gaseous W(CO)2(PH3)⁻ (doublet, anion of: dicarbonyl(phosphine)tungsten) was studied in ωB97X-D3(BJ), where its ZPE correction equals 1.211 eV.
gaseous RuF2(CO)4⁺ (doublet, cation of: tetracarbonyldifluororuthenium) was studied in ωB97X-D3(BJ), where its ZPE correction equals 1.037 eV.
Within ωB97X-D3(BJ), gaseous AlMe(SH) (name: methyl(sulfanyl)aluminium) is found to have a ZPE correction of 1.221 eV, a harmonic wavenumber of the lowest-frequency vibration of 36 cm⁻¹ and a highest harmonic frequency ω_max of 3154 cm⁻¹.
gaseous NH2F (name: fluoroamine) was studied in ωB97X-D3(BJ), where its ZPE correction equals 0.759 eV.
Within ωB97X-D3(BJ), gaseous MnCl(CO)2 (name: dicarbonylchloromanganese) is found to have a ZPE correction of 0.416 eV, a harmonic wavenumber of the lowest-frequency vibration of 54 cm⁻¹ and a highest harmonic frequency ω_max of 2195 cm⁻¹.
gaseous MgCl(NHMe) (name: chloro(methylamido)magnesium) was studied in ωB97X-D3(BJ), where its ZPE correction equals 1.491 eV, its harmonic wavenumber of the lowest-frequency vibration equals 76 cm⁻¹ and its highest harmonic frequency ω_max equals 3599 cm⁻¹.
gaseous TiCp(OH)2⁻ (triplet, anion of: (cyclopentadienyl)dihydroxotitanium) was studied in ωB97X-D3(BJ) (remark: a ground state's spin is unsure), where its ZPE correction equals 2.929 eV.
Within ωB97X-D3(BJ), gaseous TaCl4(NHMe)⁺ (doublet, cation of: tetrachloro(methylamido)tantalum) is found to have a ZPE correction of 1.591 eV.
Within ωB97X-D3(BJ), gaseous InCl2(NEtMe)⁺ (doublet, cation of: dichloro(ethylmethylamido)indium) (remark: the ion is at best metastable) is found to have a ZPE correction of 3.027 eV.
Within ωB97X-D3(BJ), gaseous MnF⁻ (sextet, anion of: manganese monofluoride) is found to have a ZPE correction of 0.030 eV and a harmonic frequency of 484 cm⁻¹.
gaseous MoI⁻ (septet, anion of: molybdenum monoiodide) was studied in ωB97X-D3(BJ), where its ZPE correction equals 0.010 eV and its harmonic frequency equals 157 cm⁻¹.
gaseous Mo(CO)5(OH2)⁻ (doublet, in loosely held pieces, anion of: aquapentacarbonylmolybdenum) was studied in ωB97X-D3(BJ), where its ZPE correction equals 1.716 eV.
gaseous NiCl2(py) (name: dichloro(pyridine)nickel) was studied in ωB97X-D3(BJ), where its ZPE correction equals 2.571 eV.
Within ωB97X-D3(BJ), gaseous ReO2Br⁻ (doublet, anion of: bromodioxorhenium) is found to have a ZPE correction of 0.174 eV.
Within ωB97X-D3(BJ), gaseous SnCl3(NMe2) (name: trichloro(dimethylamido)tin) is found to have a ZPE correction of 2.348 eV.
Within ωB97X-D3(BJ), gaseous GeF2(NH2)2⁺ (doublet, cation of: diaminodifluorogermane) is found to have a ZPE correction of 1.506 eV.